DFT (r2SCAN) run on amorphous InGaZnO4 of low density (5.24 g/cm³), O atom (bonded to 2 In and 1 Zn; 3.53 Å from the defect) at an O vacancy holding one H (charge -1; as H on metal; the missing O was bonded to 1 In, 1 Ga and 1 Zn; nearest metals Zn at 1.6 Å, Ga at 2.1 Å, In at 2.7 Å, In at 3.6 Å and In at 3.7 Å) (remark: such values missed their lab check; a learned potential made the glass; metals trap two of the electrons, and in HSE06 such forms are almost never as stable as charge +1; includes a lasting rearrangement of the glass) finished: quadrupole coupling C_Q of ¹⁷O = 4.66 MHz, field-gradient asymmetry η = 0.88